Calculated properties

Formula & Space group & Functional & rms atomic displacement of molybdenum per Cartesian direction at 298 K [Å] & rms atomic displacement of phosphorus per Cartesian direction at 298 K [Å] \\
\hline
molybdenum phosphide & I4$_{1}$md & r2SCAN meta-GGA & 0.053 & 0.059 \\